Task: estimate the r2SCAN meta-GGA result for Al2PbS4 (space group Cccm, #66) (+2% (001) biaxial strain).
Answer: mean electron effective mass 0.62 electron masses